Simulation summary

formula	space group	case	functional	remark	result
the reaction Al(N(CH3)2)Cl* → Al(N(CH3)2)* + Cl* on Al-terminated NiAl(100)	-	-	rev-vdW-DF2	this method puts whole depositions too far uphill	energy of reaction with all species adsorbed separately -0.03 eV
single gas-phase pair of neutral Lu atoms	-	lowest-energy state found, with respect to the isolated atoms	scalar-relativistic LDA	not checked against measurements	interatomic potential at 2.6 Å -1.596 eV
zinc-blende GeSi	F-43m	Na on Ge's site	r2SCAN with HSE06 band edges	-	highest stable charge state 1 e
hafnium diboride	P6/mmm	Re impurity, chemical potentials bounded by the elemental phases or spontaneous vacancy formation, competing compounds not considered	RPBE on r2SCAN geometries	the same calculation in r2SCAN missed its lab check; may not be converged with the cell's size; this route is in doubt	Hf-rich equilibrium activation enthalpy of diffusion via V_Hf, with its most stable site as the zero of energy 9.34 eV; equilibrium Ea for Hf-vacancy-assisted diffusion from the ground-state site, B-rich 6.41 eV
the gas-phase oxidative addition Ir(C2H4)Cp + N2H4 → Ir(C2H4)(NH2)2Cp	-	-	ωB97M-V on a saddle from the learned potential OrbMol-v2	not checked against measurements; DFT didn't confirm this saddle	electronic energy of the singlet transition state relative to the separated reactants 56.6 kJ/mol
amorphous InZnO_x (In/Zn = 1/3)	-	without defects	r2SCAN with semicore states	such values missed their lab check; a learned potential made the glass	maximum mean magnitude of the ⁶⁷Zn nuclear quadrupole coupling constant C_Q over 7 quenched samples 22.1 MHz; 1σ inter-sample scatter of the mean ⁶⁷Zn NQCC magnitude, C_Q, over 7 quenched models 0.9 MHz
amorphous GaZnO_x (Ga/Zn = 5/1)	-	O atom (bonded to 3 Ga; 3.02 Å from the defect) at interstitial H (charge -1; as a hydroxyl; nearest metals Ga at 2.4 Å, Ga at 2.5 Å, Ga at 2.6 Å, Ga at 3.1 Å and Ga at 3.2 Å)	r2SCAN	not checked against measurements; a learned potential made the glass; metals trap two of the electrons; includes a lasting rearrangement of the glass; without the cell's charged background, about 0.2 eV higher per unit of positive charge; with the core hole its sign may differ	initial-state chemical shift of the O 1s binding energy from its mean in the defect-free film 0.15 eV; defect-induced initial-state shift in the O 1s binding energy of the same atom -0.36 eV
H interstitial near the Ge(001) interface with HfO2	-	0.4 Å into the Ge from interface 2, the lower (001) face of Ge against HfO2, bonded to 1 O at charge +1, bonded to 1 O at charge -1, Fermi level at the VBM of Ge, against H2 molecules	HISS	one site in one model; its depth differs with its charge; not checked against measurements	formation energy (q = +1) -1.41 eV